WC predicts that CuBa2P2 (Cmc21) has a calculated bandgap of 0.00 eV.

HSE06 gives Hg3ZnSe2Te2 (Cmm2) a calculated bandgap of 0.32 eV.

r2SCAN+rVV10 gives PtNbS2Te2 (P2/m) (remark: doubtful: it relaxed to a cell whose proportions differ from the given one's by over 8%) a calculated bandgap of 0.00 eV.

PBEsol+DMFT gives ordered MnP0.25As0.75 (Pm) (uniaxial strain ∥ [001]: +3.6%) a calculated bandgap of 0.00 eV.

HSE06 gives chalcopyrite zinc silicon phosphide (I-42d) ((001) plane strained biaxially by -1.6%) a calculated bandgap of 2.10 eV. When unstrained ZnSiP2 (I-42d) is measured, the band gap is 2.14 eV (124 K, pseudodirect or indirect, weak, E perpendicular to c, possibly defect-related, absorption).

HSE06 predicts that HgCa2O2I2 (C2/m) has a calculated bandgap of 3.28 eV.

HSE06 predicts that Sc3GeN (Pm-3m) (at a pressure of 12 GPa) has a calculated bandgap of 0.00 eV.

HSE12s predicts that HfTiS2Se2 (Cm) has a calculated bandgap of 0.81 eV.

r²SCAN gives AgI3 (R-3m) (at a pressure of 3 GPa) a calculated bandgap of 0.00 eV.

r2SCAN+D3(BJ) predicts that Mo2TaSe6 (Cm) (-2.4% biaxial strain parallel to (001), zero out-of-plane strain) has a calculated bandgap of 0.00 eV.

r²SCAN predicts that CuAl2 (I4/mmm) has a calculated bandgap of 0.00 eV. When CuAl2 (CuAl2 type, I4/mcm) is measured, the band gap is 0 eV (a metal, no gap).

LDA gives Sn4HfS8Se2 (C2/m) a calculated bandgap of 0.39 eV.